Computed values

1. wurtzite-type CoO(0001) surface with a bridging OH coverage of 5.7 nm⁻² (model of the native oxide of Co), reaction O-H* + HfCl4 → O-HfCl3* + HCl at a full inhibitor layer of butylphosphonic acid (bound by BuPO3H2 → PC4H10O3* + H*; 2.8 per nm²), 1.40 nm² supercell: optB88-vdW//r²SCAN+rVV10 (remark: not checked against measurements; other bonds change too; this method nearly closes the oxide's gap) reaction energy to the adsorbed products, relative to the separated reactants -1.80 eV, energy of the separated products relative to the separated reactants -1.41 eV
2. a-Si3N4 with 4.3 NH2/nm² and 4.3 NH/nm², reaction [C8H17O3P]H* + HfCl4 → [C8H17O3P]HfCl3* + HCl at a full inhibitor layer of octylphosphonic acid (bound by OctPO3H2 + NH2* → PC8H18O3* + NH3; 4.3 per nm²), 1.16 nm² supercell, gas pressure 10 Pa: transition-state theory on ωB97M-V//r²SCAN+rVV10 (remark: not checked against measurements; a chelated product may be lower; from a constrained structure, not a true saddle; its edge-sharing tetrahedra may be unusually reactive; one patch of a glass that a learned potential made; the slab has a lower form; the top may be a constrained point on the way into the layer; with estimated vibrations) log10 of the site-normalised net rate (s⁻¹) at 150 °C, parallel reactions not considered -10.1, log10 of the site-normalised net rate (s⁻¹) at 250 °C, parallel reactions not considered -8.4, log10 of the site-normalised net rate (s⁻¹) at 350 °C, parallel reactions not considered -7.3
3. methyl-functionalized amorphous SiO2 (model of SiOCH) with 2.8 Si-CH3/nm² and 1.4 OH/nm², reaction O-H* + CoCp(CO)2 → O-Co(CO)2* + CpH (CoCp(CO)2 = dicarbonyl(cyclopentadienyl)cobalt) at a full inhibitor layer of acetic acid (bound by AcOH + OH* → C2H3O2* + H2O; 0.7 per nm²), 1.45 nm² supercell, gas pressure 10 Pa: transition-state theory on rev-vdW-DF2//r²SCAN+rVV10 (remark: not checked against measurements; one patch of a glass that a learned potential made; the slab may have a lower form; with estimated vibrations) log10 of the site-normalised net rate (s⁻¹) at 150 °C, parallel reactions not considered -22.3, log10 of the site-normalised net rate (s⁻¹) at 250 °C, parallel reactions not considered -18.2, log10 of the site-normalised net rate (s⁻¹) at 350 °C, parallel reactions not considered -15.4
4. a-HfO2 (6.7 OH/nm²), reaction O-H* + Hf(OiPr)4 → O-Hf(OiPr)3* + iPrOH (Hf(OiPr)4 = tetraisopropoxohafnium) at a full inhibitor layer of bis(dimethylamino)dimethylsilane (bound by SiMe2(NMe2)2 + H* → SiC4H12N* + C2H7N; 1.7 per nm²), 1.19 nm² supercell, gas pressure 10 Pa: transition-state theory on optB88-vdW//r²SCAN+rVV10 (remark: not checked against measurements; a surface atom is drawn up, over an unknown barrier; crowded by its periodic images; from a constrained structure, not a true saddle; one patch of a glass that a learned potential made; the top may be a constrained point on the way into the layer; with estimated vibrations) Arrhenius parameter E_a for the rate constant from the adsorbed state at 250 °C 1.27 eV, log10(k/s⁻¹) from the adsorbed state at 250 °C -0.9
5. Si(110), with one H on each top Si atom, reaction Si-H* + Hf(NEtMe)4 → Si-Hf(NEtMe)3* + HNEtMe (Hf(NEtMe)4 = tetrakis(ethylmethylamido)hafnium), 1.25 nm² cell: HSE06-D3(BJ)//r²SCAN+rVV10 (remark: not checked against measurements; crowded by its periodic images) energy of the separated products relative to the separated reactants -0.38 eV
6. TiN(111), with a full layer of O in the places of the next N, and H on one O in three, reaction Ru(C6H6)(chd) → Ru(C6H6)* + chd (Ru(C6H6)(chd) = (benzene)(1,3-cyclohexadiene)ruthenium), 0.93 nm² cell: optB88-vdW//r²SCAN+rVV10 (remark: not checked against measurements; a structure isn't fully relaxed) reaction energy to the adsorbed products, relative to the separated reactants 0.57 eV, product desorption energy 0.70 eV
7. hydroxylated wurtzite ZnO(0001) (5.6 bridging OH/nm²), reaction Hf(NMe2)4 → Hf(NMe2)3* + NMe2* (Hf(NMe2)4 = tetrakis(dimethylamido)hafnium) at a full inhibitor layer of butanethiol (bound by BuSH + OH* → C4H9S* + H2O; 5.5 per nm²), 1.44 nm² supercell: HSE06-D3(BJ)//r²SCAN+rVV10 (remark: not checked against measurements; from a constrained structure, not a true saddle; the polar slab has an unscreened field) ΔE_TS (vs. separated reactants) 9.46 eV, barrier height measured from the adsorbed state 10.02 eV, ΔE_TS, inhibited minus uninhibited surface, each at its best site 12.53 eV
8. rutile SnO2(110) bearing 4.7 on-top (terminal) OH and 4.7 bridging OH per square nanometre, reaction O-[C3H9Si]* + Hf(NMe2)4 → O-Hf(NMe2)3* + [C3H9Si]NMe2 (Hf(NMe2)4 = tetrakis(dimethylamido)hafnium) at a full inhibitor layer of (dimethylamino)trimethylsilane (bound by SiMe3(NMe2) + H* → SiC3H9* + C2H7N; 2.3 per nm²), 1.29 nm² supercell: r²SCAN+rVV10 (remark: not checked against measurements; a higher saddle may lie on the way; an unconfirmed saddle; may be too low, as electrons probably enter the slab's coarsely sampled conduction band; other bonds change too; sensitive to the slab's thickness; the true top may be higher) ΔE_TS (vs. separated reactants) 1.13 eV, barrier height measured from the adsorbed state 1.72 eV
9. bare W(110) surface, reaction MoOF4 → MoOF4* (between the inhibitors) at a full inhibitor layer of butanethiol (bound by BuSH → C4H9S* + ½ H2; 6.1 per nm²), less one molecule per cell,, 1.48 nm² supercell, gas pressure 10 Pa: transition-state theory on optB88-vdW//r²SCAN+rVV10 (remark: not checked against measurements; from a constrained structure, not a true saddle; the adsorbed precursor is ionized, so this holds only at about one per cell; the reference layer relaxed to a lower form; the top may be a constrained point on the way into the layer; with estimated vibrations) log10 of the site-normalised net rate (s⁻¹) at 250 °C, parallel reactions not considered 4.2, log10 of the site-normalised net rate (s⁻¹) at 400 °C, parallel reactions not considered 4.1, log10 of the site-normalised net rate (s⁻¹) at 550 °C, parallel reactions not considered 1.5
10. bare Ru(0001) surface, reaction RuO4 → RuO3* + O* at a full inhibitor layer of octylphosphonic acid (bound by OctPO3H2 → PC8H18O3* + ½ H2; 5.7 per nm²), less one molecule per cell,, 1.57 nm² supercell: rev-vdW-DF2//r²SCAN+rVV10 (remark: not checked against measurements; a structure isn't fully relaxed; from a constrained structure, not a true saddle; other bonds change too; the reference layer relaxed to a lower form; the top may be a constrained point on the way into the layer) ΔE_TS (vs. separated reactants) -0.85 eV, ΔE_TS, inhibited minus uninhibited surface, each at its best site 3.69 eV
11. bare Cu(111) surface, reaction MoO2Cl2 → MoO2Cl* + Cl* at a full inhibitor layer of acetic acid (bound by AcOH → C2H3O2* + ½ H2; 6.7 per nm²), less one molecule per cell,, 1.48 nm² supercell, gas pressure 10 Pa: transition-state theory on r²SCAN+rVV10 (remark: not checked against measurements; from a constrained structure, not a true saddle; the inhibitors move aside, over an unknown barrier; the top is only an upper limit; the top may be a constrained point on the way into the layer; with estimated vibrations) log10(k_rev/s⁻¹) at 400 °C 6.9
12. Ru(0001) surface covered by disordered RuO2 with 3.8 OH/nm² (Ru native-oxide model), H2O adsorbed on a full inhibitor layer of acetic acid (bound by AcOH + OH* → C2H3O2* + H2O; 3.8 per nm²), 1.57 nm² supercell: RPBE//r²SCAN+rVV10 (remark: r2SCAN+rVV10 missed its lab check on layers' densities and losses; its electronic state is in doubt; one patch of a glass that a learned potential made) molecular ΔE_ads (negative for binding) -0.32 eV